Computed values

When AuBI4 (P-42c, #112) (temperature: 300, bands: hse06, carriers: holes, doping: 19) is calculated with perturbation theory (r2SCAN), the ion-clamped dielectric constant passed to AMSET is 5.0.

We ran an independent-particle absorption spectrum (r2SCAN, shifted to HSE06's gap) on KCsAs3 (Fmmm, #69) and found that its independent-particle electronic dielectric constant is 7.71, its spread of the absorption onset energy E_onset between polarisations is 0.58 eV and its calculated energy of the absorption threshold above the fundamental gap is 0.11 eV.